amorphous InGaZnO4, Ga atom (bonded to 5 O; 2.67 Å from the defect) at interstitial H (charge -1; as H on metal; nearest metals In at 2.1 Å, In at 2.1 Å, Zn at 2.7 Å, Ga at 2.7 Å and In at 2.7 Å) | HSE06 on r2SCAN geometries (remark: such values missed their lab check; a learned potential made the glass; usually not the lowest form at this charge) | ⁷¹Ga quadrupole coupling constant (C_Q): 21.9 MHz